DFT results

TaRe (Pm-3m) / r2SCAN / mass per unit volume: 18.84 g/cm³ / signed distance to the hull of all other phases (positive above): -107 meV per atom / cohesive energy (E_coh): 8.26 eV per atom / Fermi-level density of states: 0.21 per eV per atom
α-Ga2O3 (R-3c) / r2SCAN / mass per unit volume: 6.46 g/cm³ / cohesive energy (E_coh): 4.91 eV per atom [experimental value: density 6.44 g/cm³ (alpha); Ga2O3 (C2/m): cohesive energy 4.94 eV per atom (heats of formation)]
CaYNi4Si4 (P4mm) / r2SCAN / mass per unit volume: 5.35 g/cm³ / signed distance to the hull of all other phases (positive above): 14 meV per atom / cohesive energy (E_coh): 5.10 eV per atom / Fermi-level density of states: 0.47 per eV per atom
Li2PtSi (F-43m) / r2SCAN / mass per unit volume: 7.78 g/cm³ / signed distance to the hull of all other phases (positive above): 15 meV per atom / cohesive energy (E_coh): 4.08 eV per atom / Fermi-level density of states: 0.32 per eV per atom
Ba2GeSe3 (P31) / r2SCAN / mass per unit volume: 4.73 g/cm³ / signed distance to the hull of all other phases (positive above): 126 meV per atom / cohesive energy (E_coh): 4.19 eV per atom
K2Zr6O6N3 (P-31m) / r2SCAN / mass per unit volume: 5.22 g/cm³ / cohesive energy (E_coh): 6.57 eV per atom / Fermi-level density of states: 0.208 per eV per atom
Al7Cr3Te14 (P-3) / r²SCAN+rVV10 / mass per unit volume: 4.88 g/cm³ / signed distance to the hull of all other phases (positive above): 33 meV per atom / cohesive energy (E_coh): 3.49 eV per atom / Fermi-level density of states: 0.20 per eV per atom
Ca4Be3(SeO4)F12 (P-4m2) / r²SCAN+rVV10 / mass per unit volume: 3.14 g/cm³ / cohesive energy (E_coh): 5.30 eV per atom
LaTaO4 (P2/c) / r2SCAN / mass per unit volume: 7.69 g/cm³ / signed distance to the hull of all other phases (positive above): -51 meV per atom / cohesive energy (E_coh): 7.39 eV per atom
CuP2 (P21/c) / r²SCAN+rVV10 / mass per unit volume: 4.39 g/cm³ / signed distance to the hull of all other phases (positive above): -27 meV per atom / cohesive energy (E_coh): 3.91 eV per atom [experimental value: density 4.2 g/cm³]
KLa12BiSn2O24 (R3) / r2SCAN / mass per unit volume: 5.90 g/cm³ / signed distance to the hull of all other phases (positive above): 123 meV per atom / cohesive energy (E_coh): 6.23 eV per atom
Al4GeC4 (Pnnm) / r2SCAN / mass per unit volume: 3.64 g/cm³ / signed distance to the hull of all other phases (positive above): 134 meV per atom / cohesive energy (E_coh): 5.45 eV per atom
Cr3B2 (P4/mbm) / r2SCAN / mass per unit volume: 6.64 g/cm³ / signed distance to the hull of all other phases (positive above): 34 meV per atom / cohesive energy (E_coh): 4.87 eV per atom / Fermi-level density of states: 0.66 per eV per atom [experimental value: Cr3B2 (phase not stated): density 6.13 g/cm³ (pycnometry)]
InSbSe3 (Pnma) / r²SCAN+rVV10 / mass per unit volume: 5.80 g/cm³ / signed distance to the hull of all other phases (positive above): -10 meV per atom / cohesive energy (E_coh): 3.20 eV per atom [experimental value: InSbSe3 (α, orthorhombic): density 6.07 g/cm³]
BaCa7Mn15BeP16 (P3m1) / r2SCAN / mass per unit volume: 3.67 g/cm³ / signed distance to the hull of all other phases (positive above): 36 meV per atom
LiSm2Ni2 (P4/mbm) / PBEsol / mass per unit volume: 7.12 g/cm³ / signed distance to the hull of all other phases (positive above): 58 meV per atom / Fermi-level density of states: 0.68 per eV per atom